Simulation summary

Y3Ni2Si2 (100) in Immm, No. 71, 6.0 Å film; DFT (r2SCAN); DOS within ~0.2 eV of E_F 0.786 states/eV per atom
PdAu8, thin film exposing the (110) face, about 12 Å thick ({100} on the underlying cubic axes); DFT (r2SCAN) (remark: doubtful); DOS within ~0.2 eV of E_F 0.261 states/eV per atom
Mg2NbPd3 (101) in P4/mmm, No. 123, 14.1 Å film; optB86b-vdW; DOS within ~0.2 eV of E_F 0.556 states/eV per atom
CaYO4 (010) in Cm, No. 8, 3.7 Å film; DFT (PBEsol); DOS within ~0.2 eV of E_F 1.158 states/eV per atom
WRh2 (001) in I41/amd, No. 141, 11.5 Å film; rev-vdW-DF2; DOS within ~0.2 eV of E_F 0.870 states/eV per atom
CoAgAl2 in P-3m1, No. 164; hybrid DFT (HSE06); DOS within ~0.2 eV of E_F 0.206 states/eV per atom; spin polarisation of the electronic states near the Fermi level -21.86 %; maximum spin magnetic moment on a single atom 1.587 μB
TiPdCuIn (110) in F-43m, No. 216, 11.1 Å film; hybrid DFT (HSE06); DOS within ~0.2 eV of E_F 0.423 states/eV per atom
Hf3Mn2Pd in P4/mmm; MS-B86bl; DOS within ~0.2 eV of E_F 0.302 states/eV per atom
Hf4NbC5 (100) in I4/m, No. 87, 10.8 Å film; hybrid DFT (HSE06); DOS within ~0.2 eV of E_F 0.141 states/eV per atom
Ru2PtNiAl4 in R-3m, (11-20) surface, 4.2 Å film; DFT (r2SCAN); DOS within ~0.2 eV of E_F 0.649 states/eV per atom
Hf4AuGaN2 (11-20) in P-6m2, No. 187, 8.0 Å film; DFT (PBEsol) (remark: doubtful: the k-mesh, or the interpolation on it, may be too coarse); DOS within ~0.2 eV of E_F 0.595 states/eV per atom
V (001) in Pm-3n, No. 223, 4.1 Å film; DFT (LDA); DOS within ~0.2 eV of E_F 1.926 states/eV per atom
V3Mo, (100) film, about 9 Å thick ({100} on the underlying cubic axes), with Nb for the outermost V; DFT (PBEsol); DOS within ~0.2 eV of E_F 1.185 states/eV per atom
Mo2CSi (11-20) in P-6m2, No. 187, 5.9 Å film; DFT (r2SCAN); DOS within ~0.2 eV of E_F 0.471 states/eV per atom
Ti5In2Bi (100) in I4/mmm, No. 139, 8.4 Å film; DFT (r2SCAN); DOS within ~0.2 eV of E_F 0.984 states/eV per atom
WAgCu, thin film exposing the (100) face, about 11 Å thick; hybrid DFT (HSE06); DOS within ~0.2 eV of E_F 0.449 states/eV per atom
TaNbSn (100) in I4mm, No. 107, 3.5 Å film; HISS+SOC (remark: doubtful); DOS within ~0.2 eV of E_F 0.437 states/eV per atom
Sc2InN (001) in Cmcm, No. 63, 4.5 Å film; DFT (PBEsol); DOS within ~0.2 eV of E_F 0.627 states/eV per atom
PdCu2Sn2 (11-20) in P-6m2, No. 187, 4.4 Å film; DFT (PBEsol); DOS within ~0.2 eV of E_F 0.397 states/eV per atom
Zn3Al (11-20) in R-3m, No. 166, 5.6 Å film; DFT (PBEsol); DOS within ~0.2 eV of E_F 0.345 states/eV per atom
Pd3AuSn6 (11-20) in R-3m, No. 166, 4.4 Å film; DFT (r2SCAN); DOS within ~0.2 eV of E_F 0.493 states/eV per atom
In4AlN3P2 in R3m, No. 160; r2SCAN+rVV10; DOS within ~0.2 eV of E_F 0.063 states/eV per atom
L12 UIr3 (111), 4.6 Å film; HSEsol; DOS within ~0.2 eV of E_F 1.064 states/eV per atom
PuOI in P4/nmm; DFT (LDA) (remark: doubtful); DOS within ~0.2 eV of E_F 2.070 states/eV per atom; spin polarisation of the electronic states near the Fermi level 100 %